compound, space group, system, experimental value, theory, remark, result
CsInSe2, I-42d, -, -, "r2SCAN+rVV10, averaged at 300 K", -, mean hole effective mass mh* 0.92 m₀
Sr3Pb5TeBr14, "P21/m, No. 11", -, -, HSE06+D3, -, heat of formation -1.47 eV per atom
thallium trichloride, "I4/mmm, No. 139", -, -, G0W0 with spin-orbit coupling, -, calculated E_gap 4.28 eV
Rb5Hf2Cl13, "C2/m, No. 12", -, -, HSE06 hybrid DFT, -, calculated direct gap Eg^dir 4.43 eV
Ag2HgAl2Se5, "C2, No. 5", -, -, r2SCAN meta-GGA, -, calculated E_gap 1.16 eV
BaAg2SiSe4, "I-42m, No. 121", -, -, "r2SCAN, of the electrons alone, at long wavelengths", -, birefringence δ 0.242; index of refraction 2.577
KTiO2, "R-3m, No. 166", "wavelength: 633, thickness: 10", -, "PBEsol, from the optical spectrum", -, plasma frequency ωp of the free electrons 3.47 eV
PbSnS2, "Pmc21, No. 26", -, -, r2SCAN+rVV10, without LO-TO splitting, highest phonon wavenumber at q = 0 (without LO–TO splitting) 296 cm-1
Fe4ZnB4, P-4m2, -, -, r2SCAN meta-GGA, -, calculated density 6.99 g/cm^3; energy relative to competing phases 25 meV per atom; cohesive energy per atom 5.20 eV per atom; electronic DOS g(EF) 0.40 per eV per atom
K4CaZnSe4, "I222, No. 23", -, -, r2SCAN meta-GGA, -, magnetic moment per atom 0.00 Bohr magnetons per atom
LiPbSn2, "P4/mmm, No. 123", -, -, anisotropic Eliashberg theory in PBEsol, -, Tc obtained by solving the anisotropic Eliashberg equations 3.4 K
KYNi3As3O, "P4/mmm, No. 123", -, -, r2SCAN meta-GGA, -, magnetic moment per atom 0.00 Bohr magnetons per atom
CaZn3, P63/mmc, -, -, DFT (PBE), -, heat of formation -0.20 eV per atom
L12 hafnium trialuminide, "Pm-3m, No. 221", -, -, PBEsol with the coupling to phonons, -, Sommerfeld coefficient 5.29 mJ/(mol K²)
BaHf(BO3)2, "R-3, No. 148", -, -, HSE06 hybrid DFT, -, calculated direct gap Eg^dir 6.61 eV
BaY2Se4, "Pnma, No. 62", -, "density = 5.23 g/cm³ (CaFe2O4 type, pycnometric)", r2SCAN+rVV10, -, calculated density 5.21 g/cm^3; energy relative to competing phases -74 meV per atom; cohesive energy per atom 5.43 eV per atom
In3Pb, "Pm-3m, No. 221", -, -, r2SCAN+rVV10, -, calculated density 8.46 g/cm^3; cohesive energy per atom 2.74 eV per atom; electronic DOS g(EF) 0.435 per eV per atom
Be(OH)F, "R3, No. 146", -, -, r2SCAN+rVV10, -, calculated density 2.00 g/cm^3; energy relative to competing phases 33 meV per atom; cohesive energy per atom 4.96 eV per atom
NaRuAs, "P4/nmm, No. 129", -, -, "phonons alone in PBEsol, at 300 K", -, electronic mean free path ℓ at T = 300 K 13.2 nm
ZnInAlO4, "R3m, No. 160", -, -, r2SCAN meta-GGA, -, mean atomic volume 11.2 Å3/atom
BaMg2RhH8, P-3m1, -, -, r2SCAN+rVV10, -, mean atomic volume 10.9 Å3/atom
Gd2SnS5, "Pbam, No. 55", -, -, "r2SCAN+rVV10, calibrated", -, ¹¹⁹Sn isomer shift 1.21 mm/s
LaGeSi, "P63/mmc, No. 194", -, -, r2SCAN meta-GGA, -, calculated density 5.75 g/cm^3; electronic DOS g(EF) 0.688 per eV per atom
Pb2(C2O4)Br2, "C2/m, No. 12", -, -, r2SCAN meta-GGA, -, magnetic moment per atom 0.00 Bohr magnetons per atom
GeSi, "P63mc, No. 186", -, -, HSE06 hybrid DFT, -, calculated direct gap Eg^dir 1.29 eV; calculated density 3.91 g/cm^3; energy relative to competing phases 24 meV per atom
WB2O6, Cm, -, -, DFT (PBEsol), -, mean atomic volume 15.1 Å3/atom
AcB6, "Pm-3m, No. 221", -, -, r2SCAN meta-GGA, -, calculated density 6.53 g/cm^3; energy relative to competing phases -264 meV per atom; cohesive energy per atom 6.42 eV per atom; electronic DOS g(EF) 0.10 per eV per atom
CsSnBr2Cl, "P4/mmm, No. 123", -, -, r2SCAN+rVV10, -, magnetic moment per atom 0.00 Bohr magnetons per atom
CaInN, P4/nmm, "wavelength: 633, thickness: 10", -, r2SCAN+rVV10, -, "CIELAB chroma 8; total solar absorptance of a smooth, flat surface 47 %; T_vis (daylight, 10 nm thick film) 56 %; bandwidth of hyperbolic dispersion 1.47 eV; difference in reflectivity between polarization directions at a wavelength of 633 nm 8 points"
MgGa2S4, I-4, -, -, r2SCAN meta-GGA, -, heat of formation -1.08 eV per atom
La2Yb2Sb3, "I-4, No. 82", -, -, "PBEsol, quasi-harmonic to first order", -, PBEsol mean coefficient of linear thermal expansion (CLTE) between 300 and 1000 K 13.6 ppm/°C; mean linear thermal expansivity at 300 K calculated with the PBEsol functional 13.3 ppm/°C; thermodynamic Gruneisen parameter γth from PBEsol at T = 300 K 1.48; PBEsol thermal pressure coefficient at 300 K 2.08 MPa/K
LiRh, "P-6m2, No. 187", -, -, r2SCAN meta-GGA, -, calculated density 6.93 g/cm^3; electronic DOS g(EF) 0.38 per eV per atom